DFT results

Crystal  Symmetry  System  Theory  Result
rhombohedral potassium tantalum oxide(11-20) surface  R-3, #148  10.9 Å film  HISS  CBM depth below vacuum 1.32 eV
cubic CaNi₃O₄  Pm-3n, #223  point defect S_O, 1 in 16  DFT (PBEsol)  density of electronic states g(E) within roughly 0.4 eV on either side of the Fermi level 0.414 states/eV per atom